Relaxed structures from a DFT study of Co substituting for Mo at the coincidence interface of tetragonal MoSi2(110) with β-Si3N4(0001)

They can include metastable forms and reference structures, such as a clean host or a free molecule. Learned potentials proposed many of the starting structures, and made any amorphous part.

A slab (CoMo17N32Si60, net moment 1.1 μB), relaxed in r2SCAN with the first 23 atoms held:
110
Lattice="6.7653 3.9183 0 -6.7868 3.9183 0 0 0 36.77" pbc="T T F"
N -0.237 2.461 15.292
N -4.623 2.764 15.269
Si 3.913 4.116 15.349
N -2.154 6.42 15.278
Si 1.504 2.248 15.356
Si 1.093 5.274 15.412
N 2.167 3.876 15.477
N 2.047 1.276 16.677
Si -4.085 3.576 16.692
N 4.467 5.071 16.654
Si -1.153 2.476 16.771
N -2.33 3.887 16.775
N 0.05 5.395 16.824
Si -1.728 5.633 16.766
Si 1.743 1.267 18.424
Si 4.189 4.919 18.395
Si -0.14 4.968 18.615
Si -2.494 3.752 18.793
Mo 1.912 6.416 18.927
Mo -0.333 2.449 19.139
Si 2.005 3.74 19.099
Si 6.443 3.812 19.066
Mo -2.563 6.351 19.054
Co -3.62 4.773 6.208
N 2.17 3.93 6.491
Si 1.387 2.205 6.638
N -0.24 2.424 6.675
N -4.596 2.908 6.687
N -2.305 6.252 6.696
Si 3.828 3.832 6.905
Si 1.395 5.402 6.917
Si -1.231 2.41 8.002
N -2.33 3.84 8.029
N 4.439 4.878 8.108
N 0.168 5.32 8.123
Si -1.613 5.462 8.081
N 1.981 1.377 8.177
Si -4.124 3.668 8.171
N -0.321 2.407 9.549
N 2.188 3.863 9.534
Si 1.439 2.239 9.572
N -4.613 2.813 9.61
Si 3.964 4.028 9.593
Si 1.136 5.288 9.624
N -2.067 6.34 9.558
N 1.94 1.385 11.02
Si -1.296 2.436 10.989
Si -4.109 3.69 11.03
N -2.35 3.865 10.997
N 4.447 4.901 11.008
N 0.137 5.292 11.038
Si -1.627 5.478 11.012
N -0.309 2.426 12.436
N -2.105 6.361 12.438
Si 1.455 2.248 12.462
N -4.625 2.83 12.451
N 2.177 3.869 12.479
Si 3.942 4.058 12.461
Si 1.126 5.294 12.496
N 1.959 1.384 13.889
Si -1.286 2.447 13.892
Si -4.11 3.68 13.883
N -2.347 3.876 13.928
N 4.438 4.93 13.877
N 0.124 5.304 13.929
Si -1.637 5.502 13.894
Si -3.727 3.095 21.122
Si 3.069 1.779 21.21
Si 5.295 3.091 21.207
Si 0.799 5.725 21.199
Mo 0.807 0.476 21.292
Si -1.467 1.789 21.251
Si 0.805 3.096 21.253
Mo -1.462 4.404 21.27
Mo 3.049 4.415 21.295
Si -2.577 3.759 23.449
Si 1.932 1.136 23.497
Mo -0.329 2.447 23.523
Mo 4.19 2.446 23.532
Si 1.942 3.762 23.468
Si 6.459 3.756 23.469
Si -0.344 5.051 23.472
Si 4.178 5.056 23.504
Mo 1.928 6.363 23.509
Si -1.438 1.791 25.745
Si -3.723 3.104 25.73
Si 0.805 3.09 25.744
Si 0.8 5.724 25.733
Mo 0.812 0.488 25.759
Si 3.074 1.796 25.773
Si 5.319 3.096 25.773
Mo -1.454 4.401 25.771
Mo 3.057 4.411 25.776
Mo -0.312 2.43 28.004
Si -2.565 3.759 28.019
Si 1.947 3.767 28.024
Si -0.344 5.044 28.018
Si 4.168 5.052 28.02
Mo 1.916 6.381 28
Si 1.91 1.122 28.062
Mo 4.196 2.446 28.051
Si 6.481 3.77 28.069
Si -1.465 1.824 30.214
Si -3.699 3.071 30.211
Si 0.786 3.127 30.219
Mo -1.428 4.353 30.184
Mo 3.031 4.459 30.185
Si 0.816 5.687 30.213
Si 3.134 1.834 30.329
Si 5.256 3.059 30.329

A slab (CoMo17N32Si60, net moment 1 μB), relaxed in r2SCAN with the first 23 atoms held:
110
Lattice="6.7653 3.9183 0 -6.7868 3.9183 0 0 0 36.77" pbc="T T F"
N -0.237 2.461 15.292
N -4.623 2.764 15.269
Si 3.913 4.116 15.349
N -2.154 6.42 15.278
Si 1.504 2.248 15.356
Si 1.093 5.274 15.412
N 2.167 3.876 15.477
N 2.047 1.276 16.677
Si -4.085 3.576 16.692
N 4.467 5.071 16.654
Si -1.153 2.476 16.771
N -2.33 3.887 16.775
N 0.05 5.395 16.824
Si -1.728 5.633 16.766
Si 1.743 1.267 18.424
Si 4.189 4.919 18.395
Si -0.14 4.968 18.615
Si -2.494 3.752 18.793
Mo 1.912 6.416 18.927
Mo -0.333 2.449 19.139
Si 2.005 3.74 19.099
Si 6.443 3.812 19.066
Mo -2.563 6.351 19.054
Co 0.384 0.23 6.281
N 2.134 3.858 6.527
N -0.274 2.064 6.741
Si 1.067 5.36 6.695
N -1.999 6.499 6.722
Si 1.391 2.266 6.81
N -4.938 2.965 6.75
Si 3.794 3.833 6.991
N -2.35 3.853 7.968
Si -1.325 2.401 8.06
Si -4.116 3.703 8.074
Si -1.626 5.493 8.051
N 2.091 1.468 8.198
N 4.277 4.973 8.167
N 0.112 5.185 8.161
N -0.334 2.383 9.548
Si 1.443 2.257 9.611
N -4.636 2.855 9.552
N 2.162 3.871 9.583
Si 3.92 4.042 9.632
Si 1.119 5.309 9.582
N -2.086 6.364 9.563
N 1.932 1.384 11.034
Si -1.306 2.443 10.999
Si -4.117 3.686 10.994
N -2.353 3.873 10.986
N 4.433 4.914 11.034
N 0.137 5.311 11.032
Si -1.626 5.492 11
N -0.311 2.431 12.441
N -4.622 2.832 12.437
N -2.109 6.363 12.443
Si 1.454 2.25 12.472
N 2.173 3.87 12.497
Si 3.936 4.058 12.474
Si 1.122 5.3 12.483
N 1.956 1.381 13.895
Si -1.289 2.45 13.892
Si -4.111 3.678 13.871
N -2.348 3.877 13.931
N 4.438 4.932 13.888
N 0.125 5.308 13.93
Si -1.635 5.503 13.889
Si -3.727 3.095 21.122
Si 3.069 1.778 21.209
Si 5.295 3.09 21.207
Si 0.799 5.724 21.198
Mo 0.807 0.475 21.292
Si -1.467 1.788 21.251
Si 0.805 3.095 21.253
Mo -1.462 4.404 21.27
Mo 3.049 4.415 21.295
Si -2.578 3.757 23.449
Si 1.932 1.135 23.497
Mo -0.329 2.446 23.523
Mo 4.189 2.445 23.532
Si 1.942 3.761 23.468
Si 6.459 3.756 23.469
Si -0.344 5.05 23.472
Si 4.177 5.055 23.504
Mo 1.928 6.362 23.509
Si -1.439 1.79 25.745
Si -3.724 3.103 25.73
Si 0.804 3.089 25.744
Si 0.799 5.723 25.732
Mo 0.811 0.487 25.759
Si 3.073 1.795 25.773
Si 5.318 3.095 25.772
Mo -1.454 4.4 25.771
Mo 3.056 4.409 25.776
Mo -0.313 2.429 28.003
Si -2.566 3.758 28.019
Si 1.946 3.766 28.024
Si -0.345 5.043 28.018
Si 4.167 5.051 28.02
Mo 1.915 6.38 28
Si 1.909 1.121 28.062
Mo 4.195 2.445 28.051
Si 6.48 3.769 28.068
Si -1.466 1.823 30.213
Si -3.7 3.069 30.211
Si 0.785 3.125 30.219
Mo -1.429 4.352 30.184
Mo 3.03 4.458 30.185
Si 0.815 5.685 30.213
Si 3.133 1.832 30.328
Si 5.255 3.058 30.329

A slab (CoMo17N32Si60, net moment 3 μB), relaxed in r2SCAN with the first 23 atoms held:
110
Lattice="6.7653 3.9183 0 -6.7868 3.9183 0 0 0 36.77" pbc="T T F"
N -0.237 2.461 15.292
N -4.623 2.764 15.269
Si 3.913 4.116 15.349
N -2.154 6.42 15.278
Si 1.504 2.248 15.356
Si 1.093 5.274 15.412
N 2.167 3.876 15.477
N 2.047 1.276 16.677
Si -4.085 3.576 16.692
N 4.467 5.071 16.654
Si -1.153 2.476 16.771
N -2.33 3.887 16.775
N 0.05 5.395 16.824
Si -1.728 5.633 16.766
Si 1.743 1.267 18.424
Si 4.189 4.919 18.395
Si -0.14 4.968 18.615
Si -2.494 3.752 18.793
Mo 1.912 6.416 18.927
Mo -0.333 2.449 19.139
Si 2.005 3.74 19.099
Si 6.443 3.812 19.066
Mo -2.563 6.351 19.054
Co -4.483 4.268 5.481
N 2.211 3.847 6.481
Si 1.363 2.156 6.663
N -0.25 2.47 6.709
N -4.624 2.807 6.705
N -2.137 6.313 6.677
Si 3.882 3.792 6.928
Si 1.388 5.265 6.967
Si -1.258 2.435 8.025
Si -1.622 5.467 8.047
Si -4.084 3.699 8.134
N -2.339 3.85 8.061
N 4.396 4.911 8.12
N 1.976 1.382 8.167
N 0.17 5.269 8.15
N 2.184 3.862 9.544
Si 1.428 2.235 9.57
N -0.329 2.402 9.563
N -4.614 2.83 9.583
Si 3.961 4.032 9.597
Si 1.142 5.297 9.633
N -2.066 6.346 9.555
N 1.937 1.385 11.02
Si -1.302 2.438 10.995
Si -4.109 3.691 11.014
N -2.351 3.869 11.013
N 4.44 4.905 11.017
N 0.138 5.3 11.046
Si -1.629 5.483 11.003
N -0.31 2.426 12.443
N -4.625 2.832 12.447
N -2.106 6.362 12.441
Si 1.454 2.248 12.46
N 2.175 3.869 12.488
Si 3.939 4.058 12.462
Si 1.126 5.296 12.497
N 1.958 1.384 13.892
Si -1.288 2.447 13.89
Si -4.109 3.681 13.875
N -2.347 3.876 13.937
N 4.436 4.93 13.883
N 0.124 5.306 13.934
Si -1.637 5.502 13.889
Si -3.727 3.095 21.122
Si 3.069 1.778 21.209
Si 5.295 3.09 21.207
Si 0.799 5.724 21.198
Mo 0.807 0.475 21.292
Si -1.467 1.788 21.251
Si 0.805 3.095 21.253
Mo -1.462 4.404 21.27
Mo 3.049 4.415 21.295
Si -2.578 3.757 23.449
Si 1.932 1.135 23.497
Mo -0.329 2.446 23.523
Mo 4.189 2.445 23.532
Si 1.942 3.761 23.468
Si 6.459 3.756 23.469
Si -0.344 5.05 23.471
Si 4.178 5.055 23.504
Mo 1.928 6.362 23.509
Si -1.439 1.79 25.745
Si -3.724 3.103 25.73
Si 0.804 3.089 25.744
Si 0.799 5.723 25.732
Mo 0.812 0.487 25.759
Si 3.073 1.795 25.773
Si 5.318 3.095 25.772
Mo -1.454 4.4 25.771
Mo 3.056 4.409 25.776
Mo -0.313 2.428 28.003
Si -2.566 3.758 28.019
Si 1.946 3.766 28.024
Si -0.345 5.043 28.017
Si 4.167 5.051 28.02
Mo 1.915 6.38 28
Si 1.91 1.121 28.062
Mo 4.195 2.445 28.051
Si 6.48 3.769 28.068
Si -1.466 1.823 30.213
Si -3.7 3.069 30.211
Si 0.786 3.125 30.219
Mo -1.428 4.351 30.184
Mo 3.03 4.458 30.185
Si 0.815 5.685 30.213
Si 3.133 1.832 30.328
Si 5.256 3.057 30.329
